Relaxed structures from a DFT study of the reaction GaEt3 → GaEt2* + Et* (dissociative adsorption) on bare α-Al2O3(0001)

They can include metastable forms, forms that only their symmetry keeps from distorting, and reference structures, such as a clean host or a free molecule. Many lattices were held, and may come from another functional. Learned potentials proposed many of the starting structures, and made any amorphous part.

A slab (56 Al, 6 C, 1 Ga, 15 H and 84 O atoms), relaxed in r2SCAN+rVV10 with the first 35 atoms held:
162
Lattice="12.5758 0 0 -6.2879 10.891 0 0 0 25" pbc="T T F"
Al 0.001 0 6
Al 8.085 1.556 6
Al 3.594 3.112 6
Al -0.897 4.668 6
Al 7.187 6.224 6
Al 2.696 7.78 6
Al -1.796 9.335 6
O 11.002 0.59 6.137
O 1.299 1.069 6.137
O 3.871 1.453 6.137
O 6.511 2.146 6.137
O 9.383 2.625 6.137
O -0.621 3.009 6.137
O 2.019 3.702 6.137
O 4.892 4.181 6.137
O 7.464 4.565 6.137
O -2.472 5.258 6.137
O 0.401 5.737 6.137
O 2.972 6.121 6.137
O 5.612 6.814 6.137
O -4.091 7.293 6.137
O -1.519 7.677 6.137
O 1.121 8.369 6.137
O 3.994 8.848 6.137
O 6.565 9.233 6.137
O -3.37 9.925 6.137
O -0.498 10.404 6.137
O 2.074 10.789 6.137
Al 5.391 1.038 7.002
Al 0.899 2.594 7.002
Al 8.984 4.149 7.002
Al 4.492 5.705 7.002
Al 0.001 7.261 7.002
Al -4.491 8.817 7.002
Al 3.594 10.373 7.002
Al 2.696 0.52 7.283
Al 10.782 2.065 7.277
Al 6.282 3.631 7.28
Al 1.803 5.187 7.281
Al -2.693 6.749 7.281
Al 5.388 8.301 7.284
Al 0.899 9.852 7.283
O 4.275 0.062 8.282
O 6.783 0.552 8.274
O 9.585 0.95 8.284
O -0.214 1.63 8.272
O 2.302 2.119 8.275
O 5.106 2.49 8.274
O 7.879 3.169 8.28
O 10.387 3.686 8.283
O 0.623 4.045 8.274
O 3.39 4.731 8.273
O 5.915 5.225 8.297
O 8.695 5.6 8.288
O -1.132 6.272 8.303
O 1.392 6.778 8.281
O 4.208 7.147 8.273
O 6.972 7.848 8.277
O -3.091 8.34 8.281
O -0.297 8.703 8.28
O 2.474 9.403 8.281
O 4.993 9.901 8.271
O -4.777 10.268 8.274
Al 0.001 0.007 9.165
Al 8.058 1.532 9.181
Al 3.598 3.115 9.172
Al -0.859 4.653 9.171
Al 7.188 6.256 9.196
Al 2.696 7.775 9.176
Al -1.801 9.336 9.182
Al 8.983 4.142 9.477
Al 5.382 1.033 9.589
Al 0.917 2.588 9.598
Al 4.495 5.707 9.588
Al -0.009 7.267 9.591
Al -4.497 8.834 9.587
Al 3.592 10.36 9.613
O 11.179 0.499 10.427
O 3.809 8.721 10.429
O 8.388 0.155 10.485
O 1.111 0.965 10.451
O 3.874 1.667 10.466
O 6.686 2.025 10.454
O 9.227 2.588 10.522
O -0.626 3.242 10.45
O 2.203 3.605 10.458
O 4.716 4.084 10.475
O 7.553 4.732 10.531
O 0.181 5.633 10.478
O 2.979 6.319 10.476
O 5.801 6.692 10.485
O 8.289 7.217 10.475
O -1.525 7.88 10.491
O 1.286 8.258 10.466
O 6.568 9.45 10.471
O -3.201 9.822 10.483
O -0.68 10.305 10.478
O -2.397 5.078 10.599
Al 10.826 2.044 11.379
Al 2.676 0.539 11.469
Al 6.273 3.604 11.493
Al 1.798 5.182 11.477
Al -2.716 6.79 11.537
Al 5.353 8.35 11.492
Al 0.928 9.86 11.492
Al 12.537 0.004 11.746
Al 3.58 3.112 11.747
Al 8.101 1.528 11.794
Al -0.877 4.663 11.789
Al 7.161 6.274 11.806
Al 2.696 7.817 11.751
Al -1.79 9.359 11.761
Al 8.943 4.219 12.056
O -0.4 1.574 12.544
O 7.716 3.098 12.537
O 6.961 0.45 12.635
O 2.462 2.013 12.601
O 5.101 2.691 12.621
O 10.491 3.542 12.641
O 0.623 4.223 12.624
O 3.185 4.632 12.627
O 6.049 5.118 12.61
O 8.694 5.834 12.604
O -1.289 6.197 12.632
O 1.575 6.676 12.607
O 4.206 7.374 12.624
O 6.762 7.796 12.64
O -2.926 8.271 12.644
O -0.276 8.932 12.63
O 2.329 9.353 12.551
O 5.099 9.829 12.567
O -4.797 10.513 12.635
O -2.205 10.878 12.625
O 9.651 1.148 12.744
Al 5.389 1.039 12.818
Al 4.476 5.714 12.754
Al 0.007 7.276 12.784
Al -4.507 8.856 12.778
Al 0.91 2.577 12.99
Al 3.587 10.296 13.322
Ga 10.127 2.416 14.26
H 0.906 1.351 14.639
H 6.688 2.517 14.577
H 0.963 3.206 14.837
C 0.601 2.229 15.237
H 8.423 4.062 15.155
H 2.71 8.111 15.223
H 1.449 9.328 15.311
C 3.468 10.164 15.29
C 7.289 2.249 15.449
C 8.615 3.01 15.4
H 7.427 1.163 15.465
C -0.891 2.26 15.526
C 2.451 9.074 15.677
H 4.455 9.902 15.701
H 9.474 0.204 15.801
H 11.431 1.368 16.109
H 1.227 2.138 16.131
H -1.092 3.107 16.195
H 6.713 2.52 16.341
H 9.066 3.01 16.402
H 2.381 8.921 16.761

A slab (56 Al, 6 C, 1 Ga, 15 H and 84 O atoms), relaxed in r2SCAN+rVV10 with the first 35 atoms held:
162
Lattice="12.5758 0 0 -6.2879 10.891 0 0 0 25" pbc="T T F"
Al 0.001 0 6
Al 8.085 1.556 6
Al 3.594 3.112 6
Al -0.897 4.668 6
Al 7.187 6.224 6
Al 2.696 7.78 6
Al -1.796 9.335 6
O 11.002 0.59 6.137
O 1.299 1.069 6.137
O 3.871 1.453 6.137
O 6.511 2.146 6.137
O 9.383 2.625 6.137
O -0.621 3.009 6.137
O 2.019 3.702 6.137
O 4.892 4.181 6.137
O 7.464 4.565 6.137
O -2.472 5.258 6.137
O 0.401 5.737 6.137
O 2.972 6.121 6.137
O 5.612 6.814 6.137
O -4.091 7.293 6.137
O -1.519 7.677 6.137
O 1.121 8.369 6.137
O 3.994 8.848 6.137
O 6.565 9.233 6.137
O -3.37 9.925 6.137
O -0.498 10.404 6.137
O 2.074 10.789 6.137
Al 5.391 1.038 7.002
Al 0.899 2.594 7.002
Al 8.984 4.149 7.002
Al 4.492 5.705 7.002
Al 0.001 7.261 7.002
Al -4.491 8.817 7.002
Al 3.594 10.373 7.002
Al 2.696 0.52 7.284
Al 10.781 2.065 7.276
Al 6.282 3.631 7.282
Al 1.804 5.187 7.281
Al -2.693 6.749 7.281
Al 5.388 8.3 7.283
Al 0.899 9.852 7.284
O 4.275 0.064 8.284
O 6.783 0.552 8.276
O 9.582 0.949 8.283
O -0.213 1.629 8.267
O 2.305 2.12 8.276
O 5.104 2.489 8.279
O 7.877 3.169 8.281
O 10.386 3.687 8.28
O 0.626 4.046 8.272
O 3.389 4.73 8.276
O 5.915 5.224 8.298
O 8.694 5.6 8.288
O -1.131 6.273 8.301
O 1.393 6.78 8.283
O 4.208 7.146 8.274
O 6.972 7.846 8.275
O -3.09 8.339 8.281
O -0.296 8.704 8.282
O 2.474 9.403 8.283
O 4.991 9.898 8.265
O -4.776 10.266 8.269
Al 0.001 0.003 9.154
Al 8.056 1.533 9.184
Al 3.598 3.116 9.181
Al -0.857 4.654 9.165
Al 7.188 6.257 9.195
Al 2.698 7.773 9.179
Al -1.801 9.338 9.184
Al 8.982 4.144 9.477
Al 5.379 1.034 9.594
Al 0.919 2.586 9.596
Al 4.495 5.704 9.59
Al -0.007 7.271 9.592
Al -4.495 8.833 9.586
Al 3.588 10.358 9.61
O 11.178 0.495 10.408
O 1.118 0.958 10.44
O -0.625 3.246 10.436
O 3.806 8.721 10.431
O 8.389 0.154 10.492
O 3.868 1.667 10.482
O 6.684 2.025 10.462
O 9.223 2.587 10.517
O 2.201 3.6 10.467
O 4.713 4.083 10.482
O 7.553 4.73 10.535
O 0.183 5.636 10.477
O 2.98 6.319 10.477
O 5.801 6.691 10.484
O 8.29 7.215 10.473
O -1.523 7.88 10.493
O 1.287 8.262 10.474
O 6.566 9.446 10.458
O -3.198 9.821 10.481
O -0.679 10.308 10.483
O -2.398 5.08 10.595
Al 10.826 2.043 11.351
Al 2.67 0.536 11.478
Al 6.271 3.603 11.502
Al 1.8 5.184 11.48
Al -2.718 6.79 11.536
Al 5.356 8.345 11.485
Al 0.93 9.862 11.503
Al 6.254 10.885 11.722
Al 8.104 1.53 11.801
Al 3.57 3.109 11.766
Al -0.877 4.667 11.779
Al 7.163 6.271 11.806
Al 2.698 7.822 11.759
Al -1.793 9.36 11.761
Al 8.946 4.217 12.061
O -0.393 1.57 12.486
O 7.719 3.097 12.548
O 5.104 9.826 12.548
O 6.963 0.454 12.646
O 2.441 2.015 12.638
O 5.098 2.69 12.633
O 10.5 3.541 12.624
O 0.623 4.228 12.621
O 3.183 4.635 12.631
O 6.051 5.118 12.613
O 8.695 5.833 12.605
O -1.29 6.196 12.629
O 1.575 6.679 12.608
O 4.209 7.375 12.624
O 6.764 7.794 12.637
O -2.926 8.269 12.645
O -0.277 8.934 12.632
O 2.334 9.356 12.574
O -4.801 10.506 12.624
O -2.21 10.877 12.628
O 9.663 1.155 12.739
Al 5.386 1.037 12.815
Al 4.477 5.714 12.754
Al 0.005 7.276 12.774
Al -4.507 8.852 12.793
Al 0.88 2.58 12.992
Al 3.606 10.307 13.317
Ga 10.224 2.401 14.247
H 6.877 2.439 14.64
H 0.053 3.128 14.711
H -0.056 1.301 14.835
C -0.521 2.254 15.116
H 8.576 4.081 15.142
C 3.637 10.265 15.293
C 8.783 3.044 15.436
H 2.818 8.242 15.411
C 7.471 2.267 15.54
H 1.605 9.5 15.566
H 4.653 9.984 15.607
H 7.629 1.19 15.651
H 9.735 0.335 15.796
C 2.632 9.234 15.839
H 6.882 2.604 16.4
H 9.26 3.095 16.423
C -0.493 2.421 16.635
H -0.91 3.383 16.941
H 2.671 9.136 16.93
H 0.52 2.35 17.043
H 11.482 1.637 17.105

A slab (56 Al, 6 C, 1 Ga, 15 H and 84 O atoms), relaxed in r2SCAN+rVV10 with the first 35 atoms held:
162
Lattice="12.5758 0 0 -6.2879 10.891 0 0 0 25" pbc="T T F"
Al 0.001 0 6
Al 8.085 1.556 6
Al 3.594 3.112 6
Al -0.897 4.668 6
Al 7.187 6.224 6
Al 2.696 7.78 6
Al -1.796 9.335 6
O 11.002 0.59 6.137
O 1.299 1.069 6.137
O 3.871 1.453 6.137
O 6.511 2.146 6.137
O 9.383 2.625 6.137
O -0.621 3.009 6.137
O 2.019 3.702 6.137
O 4.892 4.181 6.137
O 7.464 4.565 6.137
O -2.472 5.258 6.137
O 0.401 5.737 6.137
O 2.972 6.121 6.137
O 5.612 6.814 6.137
O -4.091 7.293 6.137
O -1.519 7.677 6.137
O 1.121 8.369 6.137
O 3.994 8.848 6.137
O 6.565 9.233 6.137
O -3.37 9.925 6.137
O -0.498 10.404 6.137
O 2.074 10.788 6.137
Al 5.39 1.038 7.002
Al 0.899 2.594 7.002
Al 8.984 4.149 7.002
Al 4.492 5.705 7.002
Al 0.001 7.261 7.002
Al -4.49 8.817 7.002
Al 3.594 10.373 7.002
Al 2.697 0.518 7.28
Al 10.777 2.073 7.278
Al 6.29 3.632 7.282
Al 1.8 5.189 7.279
Al -2.697 6.743 7.282
Al 5.389 8.298 7.283
Al 0.9 9.853 7.282
O 4.277 0.062 8.284
O 6.789 0.555 8.28
O 9.593 0.93 8.277
O -0.208 1.623 8.276
O 2.303 2.116 8.282
O 5.104 2.488 8.278
O 7.872 3.173 8.284
O 10.383 3.673 8.279
O 0.616 4.049 8.275
O 3.38 4.73 8.276
O 5.889 5.23 8.275
O 8.699 5.603 8.281
O -1.113 6.294 8.277
O 1.4 6.784 8.281
O 4.203 7.15 8.271
O 6.972 7.843 8.283
O -3.091 8.341 8.285
O -0.291 8.714 8.284
O 2.475 9.4 8.283
O 4.996 9.894 8.276
O -4.773 10.271 8.279
Al 8.081 1.547 9.172
Al 3.601 3.117 9.172
Al -0.899 4.68 9.151
Al 7.181 6.22 9.177
Al 2.699 7.777 9.176
Al -1.798 9.336 9.183
Al -6.282 10.889 9.159
Al 5.394 1.035 9.576
Al 0.921 2.599 9.575
Al 8.973 4.16 9.601
Al 4.493 5.711 9.575
Al 0.002 7.27 9.579
Al -4.495 8.811 9.58
Al 3.585 10.352 9.608
O 11.183 0.497 10.433
O -0.609 3.236 10.435
O 7.458 4.787 10.448
O 3.806 8.722 10.436
O 8.391 0.133 10.5
O 1.094 0.988 10.489
O 3.884 1.659 10.472
O 6.686 2.023 10.467
O 9.213 2.502 10.458
O 2.201 3.594 10.467
O 4.71 4.092 10.475
O -2.284 5.138 10.475
O 0.215 5.646 10.474
O 2.985 6.319 10.48
O 5.776 6.703 10.484
O 8.298 7.199 10.48
O -1.51 7.88 10.49
O 1.288 8.257 10.475
O 6.577 9.45 10.47
O -3.209 9.812 10.485
O -0.682 10.317 10.492
Al 10.804 2.083 11.25
Al 2.681 0.523 11.468
Al 6.314 3.629 11.459
Al 1.8 5.187 11.468
Al -2.713 6.725 11.492
Al 5.362 8.325 11.479
Al 0.931 9.861 11.501
Al 12.525 -0.001 11.744
Al 3.603 3.116 11.743
Al -0.901 4.681 11.721
Al 8.115 1.545 11.773
Al 7.189 6.221 11.755
Al 2.697 7.809 11.754
Al -1.798 9.332 11.764
O 7.712 3.09 12.546
O 6.978 0.459 12.639
O -0.454 1.597 12.6
O 2.487 2.003 12.604
O 5.123 2.698 12.607
O 10.505 3.537 12.584
O 0.596 4.229 12.604
O 3.185 4.629 12.624
O 6.072 5.11 12.626
O 8.706 5.783 12.613
O -1.301 6.175 12.635
O 1.574 6.668 12.609
O 4.207 7.373 12.63
O 6.775 7.757 12.613
O -2.933 8.23 12.624
O -0.278 8.926 12.63
O 2.317 9.333 12.579
O 5.1 9.818 12.552
O -4.811 10.508 12.638
O -2.211 10.859 12.619
Al 5.389 1.033 12.689
Al 4.49 5.708 12.696
Al -0.002 7.263 12.719
Al -4.51 8.838 12.725
O 9.636 1.124 12.818
Al 0.936 2.59 12.881
Al 8.905 4.168 13.137
Al 3.592 10.234 13.336
Ga 10.545 2.276 14.05
H 0.996 1.352 14.671
H 0.943 3.195 14.834
H 7.467 2.07 15.042
H 8.218 4.507 15.028
C 8.944 3.663 15.122
H 5.32 8.486 15.099
C 0.661 2.213 15.272
C 3.758 9.993 15.293
H 5.948 10.081 15.418
H 2.973 9.265 15.546
C -0.826 2.151 15.605
C 5.125 9.399 15.669
C 8.143 2.523 15.771
H 9.679 4.087 15.812
H 3.533 10.853 15.934
H 11.532 1.216 16.121
H 8.795 1.727 16.144
H 1.295 2.171 16.163
H -1.092 2.966 16.281
H 7.55 2.869 16.622
H 5.213 9.159 16.737
